crystal, space group, system, method, result, measured
MoGaYO6, P21/c, -, r2SCAN+rVV10, V/N 15 Å³/atom, -
ScMnNi4, F-43m, (311) surface, r²SCAN, specific surface energy 2.1 J/m², -
Mn3LiTe4, Pm-3m, -, r²SCAN, magnetization M 1.8 μB per atom, -
Ga3In2Cu5S10, I-4, -, r²SCAN, magnetization M 0.0 μB per atom, -
diarsenic pentoxide (As2O5), C2/c, -, r2SCAN+U, E_f -1.2 eV atom⁻¹, As2O5 (amorphous): formation enthalpy = -925 kJ/mol (298.15 K)
PbCaTe2, R-3m, ISPIN = 1, r2SCAN+rVV10, E_f -1.2 eV atom⁻¹, -
orthorhombic NiMnGe, -, -, "LDA, by the generalised Bloch theorem", spin-spiral stabilisation energy relative to the most stable collinear order (generalised Bloch theorem) 0.0 meV per magnetic atom, -
HfO5C2, I-4m2, -, r2SCAN+rVV10, calculated energy band gap 1.9 eV, -